The (100) surface of Cs2TiClBr5 [I4mm] (14.9 Å film) was studied in PBEsol, where its electron affinity equals 4.81 eV.

A (110) slab of RbTlO [C2/m] (10.6 Å slab) was studied in r²SCAN, where its electron affinity equals 1.21 eV.

Strontium at the yttrium position (Sr_Y) (site 3 of 3) in LaY5Sb6 [C2/m] (substituted fraction x = 1/15) was studied in PBEsol, where its substitution energy equals 0.92 eV.

Within r²SCAN, the (100) surface of Y2Ni2Ga [Immm] (8.3 Å film) is found to have a density of states within about 0.2 eV of the Fermi level of 0.777 states/eV per atom.